Calculated properties

r2SCAN + T-matrix and Boltzmann transport predicts that Fe on Ga's site in ZnInGaO4 (R3m) (ordered model, neutral, 5 unpaired electrons, 1e20 defects/cm³, averaged over directions) (remark: this method missed its lab check; leaves out scattering by the defect's spin or reorientation; the real, disordered material conducts heat much less well) has a lattice thermal conductivity κ_L at 200 K of 43.2 W m⁻¹ K⁻¹, a lattice thermal conductivity κ_L at 400 K of 17.1 W m⁻¹ K⁻¹ and a lattice thermal conductivity κ_L at 600 K of 10.7 W m⁻¹ K⁻¹.
r²SCAN gives interstitial H in amorphous Ga-Zn oxide (Ga:Zn = 5:1) (mean over sites) (remark: a learned potential made the glass; not checked against measurements; some of its traps are shallow in r2SCAN, and may ionise in a larger cell) an E(OH beside 2 trapped e⁻) − E(hydride) at charge -1 of -0.07 eV.
r2SCAN-D4//rev-vdW-DF2 gives the sublimation 1/2 Ga2(C4H11N2)2(Me)4(s) → GaC6H17N2(g) (C4H11N2 has SMILES CC(C)(C)N[NH-]) (molecular crystal, space group Pca21, 4 formula units per primitive cell, an ordered model of a disordered crystal) (remark: the same calculation in rev-vdW-DF2 missed its lab check on differences between like compounds) a static sublimation energy without vibrational contributions of 148.0 kJ/mol and a ΔH_sub(298 K) estimated as ΔE_static − 2RT of 143.1 kJ/mol.
RPBE//rev-vdW-DF2 predicts that the surface reaction NH2* + O* ⟶ NH* + OH* on the Ir(111) slab has an activation barrier from reactants adsorbed at infinite separation of 1.09 eV.